Computed values

the gas-phase ligand exchange Cu(Me-amd) + BH3 → CuH + BH2N(C(CH3)(NCH3))(CH3) (Me-amd: N,N'-dimethylacetamidinate) was studied in transition-state theory with Eckart tunneling on ωB97M-V//ωB97X-D3(BJ) (remark: not checked against measurements; in ωB97M-V at 300 °C it's limited by collisions, so only an upper bound; overstated, as the saddle lies below the reactants; the pair may be trapped as a complex), where its decadic logarithm of the reaction rate constant in cm³ per molecule per second at 100 °C in the high-pressure limit equals -9.2, its decadic logarithm of the reaction rate constant in cm³ per molecule per second at 200 °C in the high-pressure limit equals -9.2, its decadic logarithm of the reaction rate constant in cm³ per molecule per second at 300 °C in the high-pressure limit equals -9.1 and its decadic logarithm of the reaction rate constant in cm³ per molecule per second at 400 °C in the high-pressure limit equals -9.1.
A Zn atom (neighbours O at 1.90, 1.96 and 1.99 Å; nearest metal Zn at 2.79 Å; 1.69 Å from the defect) at an O vacancy (charge +1; the missing O was bonded to 1 In and 3 Zn; nearest metals Zn at 1.7 Å, In at 1.8 Å, Zn at 2.2 Å, Zn at 2.7 Å and In at 3.2 Å) in indium zinc oxide (amorphous, 1 In per 2 Zn) was studied in HSE06 on r2SCAN geometries (remark: not checked against measurements; a learned potential made the glass; it may ionize in a larger cell; the isotropic part lacks core polarization; this form is never the stable one in HSE06), where its isotropic part of the ⁶⁷Zn hyperfine interaction equals 205 MHz, its ⁶⁷Zn hyperfine tensor eigenvalue closest to zero equals 195 MHz, its principal value of A(⁶⁷Zn) with the second-largest magnitude equals 198 MHz and its ⁶⁷Zn hyperfine principal value (largest in magnitude) equals 222 MHz.
The reaction HfCp2Cl2 → C10H9Cl2Hf* + H* (by C-H scission; HfCp2Cl2 = dichlorobis(cyclopentadienyl)hafnium) at a full inhibitor layer of acetylacetone (enol) (bound by Hacac → C5H7O2* + ½ H2; 2.7 per nm²) on clean (110) facet of W (lateral cell area: 1.48 nm²) was studied in optB88-vdW//r2SCAN+rVV10 (remark: not checked against measurements), where its saddle-point energy relative to the isolated reactants equals 2.37 eV, its activation energy from the adsorbed state equals 3.02 eV, its ΔE‡ shift of the TS level by the inhibitor (inhibited − uninhibited, best site on each) equals 3.91 eV and its energy change of reaction from isolated reactants to adsorbed products equals 1.63 eV.
cyclo[C(CH2)CHCHCHCH](ads) on Rh(111) was studied in detailed balance with unit sticking on RPBE//rev-vdW-DF2 (remark: the same calculation in rev-vdW-DF2 missed its lab check on binding energies), where its log10 of the rate constant for desorption in s⁻¹ at 200 °C equals -1.5, its log10 of the rate constant for desorption in s⁻¹ at 300 °C equals 2.0 and its log10 of the rate constant for desorption in s⁻¹ at 400 °C equals 4.4.
oxygen vacancy in amorphous mixed In–Zn oxide, metal ratio In:Zn = 2:1 (sample #2 (168 atoms), Fermi level at the CBM, relative to ½O2) was studied in HISS (remark: a learned potential made the glass; not checked against measurements; the highest saddle's energy is only estimated), where its ΔEf(min) + ΔEm(long-range) for charge state +2 equals 3.08 eV.
Within DFT (r2SCAN), one F atom replacing one O atom in amorphous In-Ga oxide (In:Ga atomic ratio 1:2) (O site, original bond lengths 1.78 Å (Ga), 2.05 Å (In), 2.12 Å (In), Fermi energy at the CBM, relative to ½F2 and ½O2) (remark: a learned potential made the glass; not checked against measurements; one site in one model) is found to have an energy of formation for charge state +1 of -0.83 eV.
An O atom (bonded to 1 Ga and 3 Zn; 3.03 Å from the defect) at an O vacancy (charge 0; the missing O was bonded to 1 In, 1 Ga and 1 Zn; nearest metals Ga at 1.5 Å, Zn at 1.7 Å, In at 2.3 Å, Zn at 3.0 Å and Zn at 3.2 Å) in low-density a-InGaZnO4 model with ρ = 5.24 g·cm⁻³ was studied in DFT (r2SCAN) (remark: not checked against measurements; a learned potential made the glass; the structure isn't a minimum in HSE06; with the core hole its sign may differ), where its initial-state O 1s binding energy relative to the average for oxygen in the defect-free film equals 0.26 eV and its initial-state O 1s core-level shift (CLS) from the same atom's binding energy in the pristine structure equals -0.14 eV.
the aqueous cleavage of the Si-N bond of Si(NHSiH3)(OH)2-NHSiH3 (a cluster model of silicon nitride) by HF2⁻ (3 further explicit waters, etchant at 1 mol/L, associative path) was studied in r2SCAN-D4/SMD//B3LYP-D4 (remark: this method missed its lab check), where its G_rel of the reactant complex (RC) at 25 °C, with the infinitely separated reactants set to zero equals 4.7 kJ mol⁻¹, its Gibbs free energy of the first transition state (Si-F bond formation) relative to the separated reactants at 25 °C equals 48.5 kJ mol⁻¹, its Gibbs free energy of the intermediate (adduct) relative to the separated reactants at 25 °C equals -2.7 kJ mol⁻¹, its free energy of the second transition state (Si–N bond breaking) relative to the isolated reactants at 25 °C equals 1.0 kJ mol⁻¹ and its Gibbs free energy of the product complex relative to the separated reactants at 25 °C equals -23.6 kJ mol⁻¹.
Within harmonic transition-state theory on rev-vdW-DF2, the decomposition of surface-bound NH2N to surface-bound NH2 and nitrogen adatom on Mo(111) (remark: this method missed its lab check on barriers) is found to have a log10 of the rate constant of the forward reaction in s⁻¹ at 200 °C of 10.7, a log10 of the rate constant of the forward reaction in s⁻¹ at 300 °C of 11.2 and a log10 of the rate constant of the forward reaction in s⁻¹ at 400 °C of 11.5.
a free-standing (011) film of 6 cation layers cut from polar orthorhombic (Pca21) HfO2 (polar axis c, with 1 × (F⁻ added on the positive face and O replaced by F on the negative face) per 37 Å² cell) was studied in one-shot HSE06 on r2SCAN+rVV10 orbitals and geometries (remark: not checked against measurements; the k-mesh can miss a band edge), where its ionization energy at the positive polar face equals 8.96 eV, its ionisation potential at the negatively polarised face equals 7.00 eV, its EA of the positively polarized surface equals 3.41 eV, its electron affinity (EA) on the face with negative polarisation charge equals 1.45 eV and its computed E_gap (counting any surface states) equals 5.5 eV.
Within DFT (PBEsol), rutile-structured TiO2 (epitaxial (111) film, misfit strain +1%, C2 symmetry, a ≤ b in the ideal rutile setting) (remark: not checked against measurements) is found to have a lattice parameter along the a axis of 4.625 Å, a b lattice parameter of 4.625 Å, a cell length c of 2.939 Å, a cell volume per formula unit of 31.43 Å3 and a maximum deviation from 90° of the angles between lattice vectors of 0.6 °.
The reaction Si-H* + RuCp2 → Si-Ru(C5H5)* + CpH (RuCp2 = bis(cyclopentadienyl)ruthenium) on H-capped silicon (100)-(2×1) surface, one H on each atom of the dimers (cell footprint 1.18 nm², gas pressure set to 10 Pa) was studied in transition-state theory on HSE06-D3(BJ)//r2SCAN+rVV10 (remark: r2SCAN+rVV10 missed its lab check on sticking probabilities), where its log10 of the site-normalised net rate (s⁻¹) at 150 °C, parallel reactions not considered equals -15.2, its log10 of the site-normalised net rate (s⁻¹) at 250 °C, parallel reactions not considered equals -11.5, its log10 of the site-normalised net rate (s⁻¹) at 350 °C, parallel reactions not considered equals -9.4 and its log10 of the site-normalised net rate (s⁻¹) at 450 °C, parallel reactions not considered equals -7.9.
Within RPBE + defect scattering theory, substitutional Mg on the Ir site (MgIr) in AlIr (Pm-3m) (remark: not checked against measurements; spin-orbit coupling would change it) is found to have a specific residual resistivity (dilute limit) of 4.83 μΩ cm per at.%.
gaseous W(CO)2⁻ (doublet, anion of: dicarbonyltungsten) was studied in ωB97X-D3(BJ), where its center–ligand internuclear distance R(W–C) equals 1.902 Å and its θ_C-W-C equals 73 °.
interstitial F at the coincidence interface of Si-terminated NiSi2(111) with Ti-terminated TiN(111) (one solute atom per 0.88 nm², with TiN strained -2.8% and -2.8% to fit a 7:12 surface-cell match at 10.9° rotation) was studied in RPBE (remark: the same calculation in r2SCAN missed its lab check; an idealized interface, with no sites tried inside the TiN; the conductor would break within itself first), where its Rice-Wang strengthening energy per solute atom (positive = strengthening, negative = embrittling), solute remaining on the TiN surface equals -2.45 eV.
Within B2GP-PLYP-D3(BJ)//ωB97X-D3(BJ), the gas-phase dissociation BCl(OMe) → B(OMe) + Cl (remark: not checked against measurements) is found to have a bond dissociation energy D_0 of 3.16 eV.